Calculated properties

Crystal & Space group & System & Functional & Remark & EA [eV] \\
\hline
zinc gallium oxide spinel(111) surface & - & top layer a half layer of Ga, then Zn, from the bulk band edges & DFT (r2SCAN) & - & 2.27 \\
Dy$_{2}$Cu(SO$_{4}$)$_{2}$(TeO$_{3}$)$_{2}$(001) surface & No. 2 & top layer Dy, then O, from the bulk band edges & DFT (r2SCAN) & 4f levels left out & 4.95 \\